Calculated properties

formula & case & functional & remark & result \\
\hline
baddeleyite-type HfO₂ & substitutional indium impurity at the hafnium site (InHf), charge +1, spin 1, about C1 symmetry, nucleus: Hf with 7 O at 2.04 to 2.20 Å, 2.14 Å from the atom with the most spin & r2SCAN on HSE06 geometries & a lower, rearranged state exists & Voronoi spin population of the atom -0.016 electrons \\
elementary step RuH(PF₂)₂(PF₃)* + * → RuH(PF₂)₂* + PF₃* on Ru(0001) & - & rev-vdW-DF2 & this method missed its lab check; only an estimate, as no saddle converged & barrier height from the adsorbed reactant to the transition state 1.32 eV \\